First-principles data

crystal, system, functional, remark, result
the gas-phase ion-pair formation e⁻ + AlCl3(CO) → AlCl2(CO)⁺ + Cl⁻ + e⁻, -, r2SCAN-D4//ωB97X-D3(BJ), not checked against measurements, thermochemical threshold Eth(0 K) 8.56 eV
gas-phase reaction BHBr2 → BBr + HBr, -, ωB97M(2)//PBE0-D3(BJ), not checked against measurements, ΔrH(298 K) 346.2 kJ mol⁻¹
near-interface Ga dangling bond with three N back-bonds at Si₃N₄ on both polar faces of Al₀.₂₅Ga₀.₇₅N, "0.6 Å into the Al0.25Ga0.75N from interface 1, the metal face, (0001), of Al0.25Ga0.75N against Si3N4, total charge 0, reaction: Ga• + H2O → Ga-OH + H", DFT-r2SCAN, one path at one site in one model; the bonds that change differ from those named; a higher saddle may be missing; the products have a lower arrangement; not checked against measurements, ETS − EFS 0.81 eV
yttrium-doped wurtzite AlN (8.33% of cation sites), "fully relaxed, single Al₄₄Y₄N₄₈ SQS", r2SCAN+rVV10, -, "static dielectric constant in the c-plane, strain-clamped 8.45; static dielectric tensor component ε33 at fixed strain 10.26"
substitutional W_Hf defect at the (010) 180° domain wall of Pca2_1 HfO₂, "opposite tetragonal-mode signs in the two domains, no polar-layer offset (locally Pbca), q = +2, defect at nonpolar parent coordinates (0, 0, 0), 53 Å² of DW per defect", PBEsol on r2SCAN+rVV10 geometries, "not checked against measurements; uncorrected for its images' field, which can attract the wall", "binding energy between defect and domain wall, Eb > 0 for attraction -0.009 eV; absolute energy difference between the two domains 0.001 eV"
(2×1) Si(100) with one chlorine atom chemisorbed on each atom of the surface dimers, "etch step (*Si)2(*SiCl)SiCl + Br2(g) → (*Si)2SiBrCl + *SiBrCl (Br2 breaking the Si-Si dimer bond), lateral cell size: 1.18 nm²", rev-vdW-DF2//r2SCAN+rVV10, "not checked against measurements; a ligand bridges two atoms, which the equation doesn't show", E_rxn (product minus isolated reactants) -0.62 eV
the reaction Al(N(CH3)2)3* + RuCl4* → Al(N(CH3)2)3Cl* + RuCl3* on Al-terminated RuAl(100), -, RPBE//rev-vdW-DF2, this method puts whole depositions too far uphill; a bond is so stretched that an adsorbate may be little more than its pieces, ΔE_rxn (species adsorbed separately) -0.26 eV
SiF₄ adsorbed on the α-cristobalite SiO₂ (101) surface (4.9 single silanols nm⁻²), "non-dissociative adsorption, θ = 0.61 nm⁻²", r2SCAN+rVV10, this method missed its lab check, "adsorption energy, defined as E(adsorbate/surface) − E(surface) − E(free adsorbate) -0.36 eV"
"(benzene)(1,3-cyclohexadiene)ruthenium adsorbed on hydroxylated anatase TiO2(001), with 4.7 terminal OH per nm²", "non-dissociative adsorption, θ = 0.78 nm⁻²", r2SCAN+rVV10, not checked against measurements; the real surface's reconstruction is left out, "adsorption energy, defined as E(adsorbate/surface) − E(surface) − E(free adsorbate) -0.86 eV"
dissociation of adsorbed SiCl₃OH into adsorbed SiCl₃ and OH on Si-terminated hexagonal MoSi₂(101̄1), -, harmonic transition-state theory on RPBE//rev-vdW-DF2, -, "300 °C reverse rate constant per site at unit coverages, log10(k/s⁻¹) 4.3; log10 of the reaction probability per incident gas molecule at 300 °C -15.1"
an isolated pair of neutral K and Fe atoms, "lowest electronic state found, head-on collision, by centre-of-mass energy", scalar-relativistic Hartree-Fock, not checked against measurements, internuclear separation at closest approach for E = 3 eV 2.193 Å; internuclear separation at closest approach for E = 10 eV 1.617 Å; internuclear separation at closest approach for E = 30 eV 1.260 Å; internuclear separation at closest approach for E = 100 eV 0.926 Å; internuclear separation at closest approach for E = 300 eV 0.697 Å; internuclear separation at closest approach for E = 1000 eV 0.4925 Å
P2O5-SiO2 glass with an atomic ratio Si:P of 8:1 (model composition Si₃₂P₄O₇₄), "one Ne atom, at the migration bottleneck of one glass model, inside a ring with 9 Si, 1 P and 10 O members, centred 2.21 Å from the nearest atom before gas insertion, tightest contact 2.49 Å from guest Ne to host O", r2SCAN+rVV10, the glass is a bond-switching model, diffusion jump length λ 5.7 Å; net displacement of the most displaced host atom in the barrier-crossing event 0.1 Å; activation energy for that single hop out of the shallower well (coarser computational settings) 0.41 eV; single-hop migration barrier from the deeper site (coarser settings) 0.41 eV